When the gas-phase DI channel e⁻ + CFBrI → 2e⁻ + CFBr⁺ + I is calculated with B2GP-PLYP-D3(BJ)//ωB97X-D3(BJ) (remark: not checked against measurements), the thermochemical threshold at 0 K is 11.08 eV.

When the gas-phase dissociative ionization e⁻ + Hf(CF3)(OMe)3 → Hf(OMe)3 + CF3⁺ + 2 e⁻ is calculated with ωB97M-V//ωB97X-D3(BJ) (remark: not checked against measurements), the thermochemical threshold at 0 K is 12.54 eV.

When the gas-phase DI channel e⁻ + GaHI → 2e⁻ + GaH⁺ + I is calculated with PBE0-D3(BJ)//ωB97X-D3(BJ) (remark: not checked against measurements), the thermochemical threshold at 0 K is 10.22 eV.

When the ionizing collision of an electron with a free ZrF₃Cl molecule producing ZrF₃ + Cl⁺ + 2e is calculated with r2SCAN-D4//ωB97X-D3(BJ) (remark: not checked against measurements), the thermochemical threshold at 0 K is 18.15 eV.

We ran B2GP-PLYP-D3(BJ)//ωB97X-D3(BJ) on dissociative electron capture by gaseous GeHFCl₂ to give GeFCl₂⁻ and atomic hydrogen (remark: not checked against measurements) and found that its thermochemical threshold at 0 K is -0.44 eV.

We ran B2GP-PLYP-D3(BJ)//ωB97X-D3(BJ) on the gas-phase electron-impact dissociative ionization e + TeO(OH)₂ → TeO(OH)⁺ + OH + 2e (remark: not checked against measurements) and found that its thermochemical threshold at 0 K is 11.73 eV.

We ran r2SCAN-D4//ωB97X-D3(BJ) on the gas-phase dissociative electron attachment e⁻ + W(tBu)F5 → W(tBu)F4 + F⁻ (remark: not checked against measurements) and found that its thermochemical threshold at 0 K is 1.30 eV.

We ran B2GP-PLYP-D3(BJ)//ωB97X-D3(BJ) on the gas-phase electron-impact dissociative ionization e + Ru(CO)(N₂) → Ru(N₂)⁺ + CO + 2e (remark: not checked against measurements) and found that its thermochemical threshold at 0 K is 9.48 eV.